Computed values

| compound | symmetry | system | theory | remark | result |
|---|---|---|---|---|---|
| triclinic CuH4CoO4 | #2 | uniaxial [100] strain of +1.6% | rVV10 | - | longest distance from Cu to its first shell of neighbours 2.025 Å; mean transverse strain -0.537 % |
| monoclinic Be3Cu | #12 | (010) in-plane biaxial strain of -2% | DFT-LDA | - | longest distance from Cu to its first shell of neighbours 2.730 Å; strain normal to the (010) plane 2.739 % |
| orthorhombic Co5Cu3 | #42 | (010) in-plane biaxial strain of -1% | DFT (PBEsol) | - | longest distance from Cu to its first shell of neighbours 2.517 Å; strain normal to the (010) plane 0.630 % |
| orthorhombic CuGe2N3 | #36 | (001) in-plane biaxial strain of -2.4% | DFT (PBE) | - | longest distance from Cu to its first shell of neighbours 2.124 Å; strain normal to the (001) plane 1.386 % |
| monoclinic dicopper tin trisulfide | #9 | (001) in-plane biaxial strain of +1% | DFT (PBEsol) | - | longest distance from Cu to its first shell of neighbours 2.311 Å; strain normal to the (001) plane -0.801 % |
| monoclinic Cu2H2OS | #6 | - | DFT (PBE) | doubtful | longest distance from Cu to its first shell of neighbours 2.338 Å |
| orthorhombic Cu2FeSiTe4 | #42 | (001) in-plane biaxial strain of -1.6% | DFT (PBEsol) | - | longest distance from Cu to its first shell of neighbours 2.522 Å; strain normal to the (001) plane 1.921 % |
| monoclinic Cu4In3AlO8 | #12 | (001) in-plane biaxial strain of -0.75% | DFT (PBEsol) | - | longest distance from Cu to its first shell of neighbours 1.853 Å; strain normal to the (001) plane 0.757 % |
| orthorhombic CoNiCu | #44 | - | DFT (PBEsol) | - | longest distance from Cu to its first shell of neighbours 2.488 Å |
| orthorhombic La-123 | #47 | (001) in-plane biaxial strain of +1.5% | DFT (PBE) | - | longest distance from Cu to its first shell of neighbours 2.180 Å; strain normal to the (001) plane -1.244 % |
| orthorhombic Ag5CuSn2 | #25 | uniaxial [100] strain of -4.5% | DFT (PBEsol) | - | longest distance from Cu to its first shell of neighbours 3.109 Å; mean transverse strain 2.115 % |
| orthorhombic AgCu2Sn | #31 | (001) in-plane biaxial strain of -0.5% | DFT (PBEsol) | - | longest distance from Cu to its first shell of neighbours 3.051 Å; strain normal to the (001) plane 0.558 % |
| monoclinic CuMn2BiSe4 | #8 | uniaxial [010] strain of +2% | DFT (PBEsol) | - | longest distance from Cu to its first shell of neighbours 2.431 Å; mean transverse strain -0.722 % |
| orthorhombic CoCuZn4Hg4 | #35 | uniaxial [100] strain of -1.2% | DFT (PBE) | - | longest distance from Cu to its first shell of neighbours 2.790 Å; mean transverse strain 0.413 % |
| orthorhombic RhCu2Al3 | #42 | P = 5 GPa | DFT (r2SCAN) | - | longest distance from Cu to its first shell of neighbours 2.638 Å; change in volume -3.574 % |
| epsilon-Cu3Sn | #59 | - | DFT-LDA | doubtful | longest distance from Cu to its first shell of neighbours 2.937 Å |
| monoclinic Zr4AgCu | #12 | (010) in-plane biaxial strain of +1.5% | DFT (r2SCAN) | - | longest distance from Cu to its first shell of neighbours 3.313 Å; strain normal to the (010) plane -1.323 % |
| Au5Cu3Sn8 | C2/m | -0.75% biaxial strain in the (001) plane | DFT (r2SCAN) | - | longest distance from Cu to its first shell of neighbours 2.827 Å; strain normal to the (001) plane 0.822 % |
| orthorhombic CaCu3Zn2 | #65 | (010) in-plane biaxial strain of -3% | DFT (PBE) | - | longest distance from Cu to its first shell of neighbours 2.629 Å |
| L10 AuCu | P4/mmm | +2% biaxial strain in the (001) plane, other dimensions held | DFT (PBE) | doubtful: the k-mesh, or the interpolation on it, may be too coarse | longest distance from Cu to its first shell of neighbours 2.958 Å |
| orthorhombic PtAgCuAl | #47 | uniaxial [001] strain of +1.2% | DFT (PBE) | - | longest distance from Cu to its first shell of neighbours 2.873 Å; mean transverse strain -0.367 % |
| orthorhombic Ag3CuIn8 | #21 | uniaxial [100] strain of -1.6% | DFT (r2SCAN) | - | longest distance from Cu to its first shell of neighbours 2.895 Å; mean transverse strain 0.638 % |
| orthorhombic CoAgCu | #44 | P = 6 GPa | DFT (PBEsol) | - | longest distance from Cu to its first shell of neighbours 2.859 Å; change in volume -3.481 % |
| monoclinic Ag2CuSn | #6 | (001) in-plane biaxial strain of -1.2% | DFT (PBEsol) | - | longest distance from Cu to its first shell of neighbours 3.101 Å; strain normal to the (001) plane 1.818 % |
| Cs3Cu8Se6 | C2/m | +0.5% biaxial strain in the (001) plane | DFT (PBEsol) | - | longest distance from Cu to its first shell of neighbours 3.015 Å; strain normal to the (001) plane -0.275 % |
| monoclinic CuCo2AlO4 | #12 | P = 12 GPa | DFT (PBE) | - | longest distance from Cu to its first shell of neighbours 1.884 Å; change in volume -6.017 % |
| orthorhombic LaCu4Ni | #65 | (001) in-plane biaxial strain of -3% | DFT (PBEsol) | - | longest distance from Cu to its first shell of neighbours 2.498 Å; strain normal to the (001) plane 2.539 % |
| enargite-type copper thiophosphate | - | - | DFT (PBEsol) | - | longest distance from Cu to its first shell of neighbours 2.293 Å |
| orthorhombic KCu2NbSe4 | #40 | P = 4 GPa | DFT (PBE) | - | longest distance from Cu to its first shell of neighbours 2.414 Å; change in volume -12.74 % |
| orthorhombic CoNi2Cu3 | #47 | - | DFT (PBE) | - | longest distance from Cu to its first shell of neighbours 2.606 Å |
| monoclinic InCu7O4 | #10 | uniaxial [001] strain of -1% | DFT (PBEsol) | - | longest distance from Cu to its first shell of neighbours 1.858 Å; mean transverse strain 0.577 % |
| ScCu3In2O6 | C2/m | -1.2% biaxial strain in the (001) plane | DFT (PBEsol) | - | longest distance from Cu to its first shell of neighbours 1.829 Å; strain normal to the (001) plane 0.774 % |